With DSH, we obtain for the point defect V_{Sr}⁰ in rhombohedral NaSr3TaO6 (space group R-3c, #167) (44-atom cell) a calculated largest gap near E_F of 3.231 eV, a calculated E_gap (HOMO-LUMO) of 3.225 eV, a net magnetic moment of the simulation cell (spin only) of 2 μ_B and a maximum spin magnetic moment on a single atom of 0.810 μ_B. Calculations on a (110) slab of tetragonal RuIr3 (space group P4/mmm, #123) (5.7 Å film) with DFT-PBEsol yield a workfunction of 5.35 eV. With DFT-HSE06, we obtain for orthorhombic CaLaCuTe3 (space group Cmcm, #63) a calculated largest gap near E_F of 1.300 eV and a calculated E_gap (HOMO-LUMO) of 1.300 eV. Calculations on monoclinic ordered TaW0.5Mo0.5N2 (space group P2/m, #10) with DFT (LDA) yield a density of states within about 0.4 eV of the Fermi energy of 0.393 states/eV per atom.